Calculated properties

Q: What does r2SCAN give for Sb-doped Σ9 (221)[1-10] symmetric tilt grain boundary in bcc Mo (one solute atom per 0.89 nm²) (remark: only its sign was checked against measurements)?
A: The Rice-Wang embrittlement energy per solute atom, signed negative for embrittlers and positive for cohesion enhancers, solute at its lowest-energy site on either fracture surface is -2.41 eV and the solute-induced change in work of separation, with the solute at its most stable site on either fracture surface is -0.43 J m-2.

Q: What does transition-state theory on RPBE//r2SCAN+rVV10 give for the reaction O-H* + O-Sn(OMe)3* → (O)2Sn(OMe)2* + MeOH (later ligand exchange; following O-H* + Sn(OMe)4 → O-Sn(OMe)3* + MeOH; the grafted Sn is bonded to one O and one OH of the surface) on amorphous SiO<sub>2</sub> surface with 4.1 OH groups per square nanometer (1.45 nm² cell) (remark: r2SCAN+rVV10 missed its lab check on barriers; one patch of a glass that a learned potential made)?
A: The decadic logarithm of the unimolecular rate constant in s⁻¹ for barrier crossing at 100 °C is 5.7, the decadic logarithm of the unimolecular rate constant in s⁻¹ for barrier crossing at 200 °C is 7.2, the decadic logarithm of the unimolecular rate constant in s⁻¹ for barrier crossing at 300 °C is 8.1 and the decadic logarithm of the unimolecular rate constant in s⁻¹ for barrier crossing at 400 °C is 8.8.

Q: What does HSE06 on r2SCAN geometries give for an O atom (bonded to 3 In and 1 Zn; 3.19 Å from the defect) at an O vacancy (charge 0; the missing O was bonded to 1 In and 3 Zn; nearest metals Zn at 1.6 Å, In at 1.6 Å, Zn at 2.2 Å, Zn at 2.8 Å and In at 3.3 Å) in amorphous oxide of In and Zn in the atomic ratio 1:2 (remark: such values missed their lab check; a learned potential made the glass; it may ionize in a larger cell; the sign means little, as η is near 1)?
A: The C_Q(¹⁷O) is 2.46 MHz.

Task: estimate the LAK ΔSCF on r2SCAN geometries result for an O atom (of a hydroxyl; neighbours Ga at 1.88 Å (which has 4 O), Ga at 1.90 Å (4 O); H at 1.003 Å; 1.0 Å from the defect) at interstitial H (charge +1; as a hydroxyl; nearest metals Ga at 2.4 Å, Ga at 2.5 Å, Zn at 2.8 Å, Zn at 2.8 Å and Ga at 3.0 Å) in amorphous Ga-Zn oxide (Ga:Zn = 1:1) (remark: a learned potential made the glass; without the cell's charged background, about 0.2 eV higher per unit of positive charge).
Answer: O 1s XPS binding energy shift vs. the mean over O atoms in the defect-free film 2.32 eV

Task: estimate the transition-state theory on PBE0-D3(BJ) on r2SCAN+rVV10 geometries result for one HF molecule in amorphous SiOₓ with x = 1.75 (modelled as Si40O70) (remark: not checked against measurements; the glass is a bond-switching model; uncertain by an order of magnitude or more; a real film may be far more permeable; in some cells one of the path's saddles is unconfirmed, so the barrier may be too low).
Answer: base-10 logarithm of the dilute-gas permeability P in mol/(m s Pa) at 200 °C, median across 5 cells -17.9, base-10 logarithm of the dilute-gas permeability P in mol/(m s Pa) at 400 °C, median across 5 cells -17.1 and base-10 logarithm of the dilute-gas permeability P in mol/(m s Pa) at 900 °C, median across 5 cells -16.1

Task: estimate the transition-state theory on HSE06-D3(BJ)//r2SCAN+rVV10 result for the etch step (*Ge)2GeF2 + Cl2(g) → (*Ge)GeClF2 + *GeCl (Cl2 breaking the Ge-Ge back bond; once the site has reacted with 1 F2) on Ge(111) whose top-layer Ge atoms each carry one F (1.25 nm² cell) (remark: r2SCAN+rVV10 missed its lab check on barriers; a lower path may exist; an adsorbed atom starts beneath the surface).
Answer: log10 of the reaction rate per free site (s⁻¹) from the gas at 1 Torr and 25 °C -11.2, log10 of the reaction rate per free site (s⁻¹) from the gas at 1 Torr and 250 °C -5.3, log10 of the reaction rate per free site (s⁻¹) from the gas at 1 Torr and 600 °C -2.1, log10 of the first-order rate constant in s⁻¹ for reaction of the adsorbed reactant at 25 °C -4.3 and log10 of the first-order rate constant in s⁻¹ for reaction of the adsorbed reactant at 250 °C 2.7

Q: What does PBE0-D3(BJ) on r2SCAN+rVV10 geometries give for the reaction Si-O + HCl → Si-Cl + H-O of one molecule with one Si-O bond in amorphous-phase HfSiO<sub>4</sub> (at one 1.6 Å bond picked for a low product, with the attacked Si bonded to 4 O, and the leaving O to 2 Si at an angle of 130° to the bond) (remark: a learned potential made the glass; the molecule splits at another bond first; the attacked bond doesn't fully break)?
A: The calculated supercell band gap at Γ in the product state is 6.86 eV.

Q: What does PBE0-D3(BJ)//ωB97X-D3(BJ) give for the gas-phase ligand exchange BBr3 + Al(C2H5)3 → BBr2CH2CH3 + Al(C2H5)2Br (remark: not checked against measurements)?
A: The Δ‡H at 298 K (singlet PES, referenced to separated reactants) is -9.6 kJ/mol.

Q: What does DD-r2SCAN give for a defect pair of an Y atom occupying a Hf lattice site and an interstitial H atom in ordered Hf<sub>0.5</sub>Zr<sub>0.5</sub>O<sub>2</sub> (space group Pc) (an ordered alloy, in its lowest form at each charge) (remark: not checked against measurements)?
A: The relaxation volume of the defect with charge 0 is 8.0 Å^3, the dE_f/dε for biaxial strain in the (001) plane, tension positive, q = 0 is -146 meV/% and the dE_f/dε (uniaxial stress ∥ [100], tensile ε > 0, q = 0) is -43 meV/%.

Q: What does r2SCAN give for a Hg atom occupying a Ti lattice site in rutile titanium(IV) oxide (space group P4<sub>2</sub>/mnm) (net spin 0 μB at charge 0 and 1 μB at charge -1, in a metastable form at charge 0) (remark: one charge is never the lowest (negative U); depends on the cell's size; such barriers missed their lab check, and real ones can be far lower)?
A: The Marcus barrier for electron capture in charge state 0 is 0.50 eV.

Q: What does r2SCAN+rVV10 give for NH<sub>2</sub> adsorbate on graphite(0001) (coverage 0.77 per nm², intact)?
A: The net Bader charge of the adsorbate is -0.01 e, the work function shift upon adsorption is 0.05 eV and the size of the Hirshfeld-partitioned spin moment on the adsorbed species is 0.95 μ_B.

Q: What does HSE06 ΔSCF on r2SCAN+rVV10 geometries give for a Cl atom (bonded to Mo) of intact adsorbed MoCl5 on amorphous Al2O3 with 7.2 OH per nm² (coverage 0.90 per nm²) (remark: its lab check passed, but had no case like this; one small patch, and a learned potential made the glass; the surface is metastable, as it has a lower form; less sure, as electrons probably drifted into a level that the hole pulls down)?
A: The Cl 2p3/2 binding energy (referenced to the vacuum level of the adsorbate-free surface, calibrated to one measured line) is 204.49 eV.